| Crystal | System | Theory | Remark | Energy relative to 0.25 perovskite CaTiO3 + 0.75 perovskite BaZrO3 [meV per formula unit] |
|---|---|---|---|---|
| perovskite CaTiO3 with 6 Ba for Ca and 6 Zr for Ti in 8 formula units | one quasi-random cell, stress-free | r2SCAN+rVV10 | not checked against measurements; the perovskite cell's tilts and polarity may come from its cation order | 228.5 |